Computed values

Crystal & Symmetry & System & Method & Remark & Result \\
\hline
intermetallic Mn3NiIr4 & #47 & (001) facet, MnIr-terminated, with MnIr and NiIr beneath & r2SCAN & - & workfunction 4.8 eV \\
La2CrO6 & C2/c & neutral Cr vacancy, Cr-rich & r2SCAN & - & defect formation energy without geometry optimisation 16.00 eV; total moment difference (final − initial) 0.0 μ_B \\
Na2Ga2GeO6 & #12 & Al_Ge & HSE06 & further charges may be stable & acceptor level (0/−) above Ev 0.99 eV; acceptor level (0/−) below Ec 4.16 eV \\
orthorhombic NiSi & - & N diffusing interstitially & r2SCAN & - & Em along [1 0 0] 0.91 eV; activation barrier for 3D migration (upper bound) 1.18 eV \\
double perovskite Ca2FeWO6 & P21/c & neutral Ca vacancy, Ca-rich & r2SCAN+U & - & energy of formation 5.6 eV \\
RbAlSiO4 & #33 & H_i & HSE06 & - & transition level (+/−) above Ev 4.10 eV; transition level (+/−) below Ec 2.15 eV \\
orthorhombic InVO4 & - & F_O, 8f (0, 0.25, 0.05) & r2SCAN with HSE06 band edges & further charges may be stable & E_ZPL (hole capture, initial charge 0) 3.21 eV; Franck–Condon shift for hole capture at charge 0 1.00 eV; mean phonon energy of the q → q + 1 hole-capture transition with q = 0 79 meV; lower-bound estimate of the Huang–Rhys parameter S for hole trapping in charge state 0 12.6; classical activation energy for non-radiative capture of a hole by the defect with charge 0 1.22 eV; PL band maximum ħω_max for radiative capture of a VBM hole in charge state 0 2.21 eV \\
InPS4 & #82 & F_S & DD-RSH-CAM & - & transition level (+/−) above Ev 2.65 eV; transition level (+/−) below Ec 1.53 eV \\
CsAgCl2 & Cmcm & Cs vacancy & r2SCAN+rVV10 with HSE06 band edges & further charges may be stable & unpaired electron number in the q = 0 state 1; unpaired electron number in the q = -1 state 0.00 \\
NaErS2 (sodium erbium sulfide) & #166 & Mg_Na, in the growth limit that most favours this defect & r2SCAN with HSE06 band edges & further charges may be stable & formation energy E_f of the defect with charge +1 for a Fermi level at the top of the valence band -2.39 eV; formation energy E_f of the defect with charge 0 for a Fermi level at the top of the valence band 0.82 eV \\
intermetallic Ta2RuPtSn2 & #122 & V_Sn & r2SCAN with HSE06 band edges & further charges may be stable & ZPL (e⁻ capture at q = +1) 0.83 eV; dFC (electron capture, initial charge state +1) 0.10 eV; PL band maximum ħω_max for radiative capture of a CBM electron in charge state +1 0.73 eV; emission bandwidth at 300 K for electron capture by a center of charge +1 0.17 eV \\
Cs3Tl2Cl9 & R-3c & (01-12) surface, ending in half a plane of Cl over Cs & r2SCAN+rVV10 & - & surface energy γ 0.2 J m⁻² \\
CaAl2O4 (calcium aluminum oxide) & #11 & Cl_O, 2e site, x = 0.04, y = 0.25, z = 0.7, in the growth limit that most favours the defect & r2SCAN with HSE06 band edges & further charges may be stable & formation energy (EF = Eg/2) 2.47 eV \\
ordered Mg0.75Hg0.25S & #31 & Mg_i, in the growth limit that most favours this defect & r2SCAN with HSE06 band edges & further charges may be stable & formation energy (EF = Eg/2) 1.89 eV \\
InGaZnO4 (indium gallium zinc oxide) & #10 & Sn_Ga-V_In associate, atomically ordered alloy & PBE0 & Sn_Ga–v_In(-1) can rearrange into a lower defect; Sn_Ga–v_In can rearrange into a lower defect & binding energy for Sn_Ga (q = +1) + V_In (q = -2) -> (Sn_Ga-V_In) (q = -1) (positive if bound) 0.69 eV \\
ordered In0.75Al0.25Sb & #121 & V_In, 2a (0, 0, 0) & r2SCAN+rVV10 with HSE06 band edges & - & transition level (+/3−) above Ev 0.37 eV; transition level (+/3−) below Ec 0.46 eV \\